DFT results

Ca substituting for Al at the (10-14) twin boundary in corundum Al2O3 (most stable site, charge -1, one solute atom per 0.67 nm²) was studied in r2SCAN (remark: no finite-size charge correction; the two grains differ in potential), where its shortest Ca-O distance from the solute equals 2.16 angstrom, its shortest Ca-Al distance from the solute equals 2.81 angstrom, its net atomic charge of the Ca solute (Bader) equals 1.54 e and its volume of the Voronoi polyhedron around the Ca solute equals 10.9 Å3.